Simulation summary

According to PBE+D3, ordered CdBiO2Br0.5Cl0.5 (Pm, No. 6) (remark: doubtful) has a hole effective mass (harmonic mean over directions) of 1.496 m₀.